Task: estimate the DFT-LDA result for tetragonal BaSn₂Ge₂ (#139).
Answer: density of states within about 0.2 eV of the Fermi level 0.396 states/eV per atom

Task: estimate the DFT (PBEsol) result for a (110)-oriented surface of MnP-type PdSi (#62) (5.8 Å film).
Answer: density of states within about 0.2 eV of the Fermi level 0.468 states/eV per atom

Task: estimate the DFT (PBEsol) result for the (010) surface of V5Ge (Cmmm) (18.4 Å film).
Answer: density of states within about 0.2 eV of the Fermi level 1.086 states/eV per atom

Task: estimate the HSE06 hybrid DFT result for orthorhombic RuIrCo₄ (#38).
Answer: density of states within about 0.2 eV of the Fermi level 0.476 states/eV per atom, spin polarisation near the Fermi level 6.37 % and largest spin moment on one atom 2.145 μB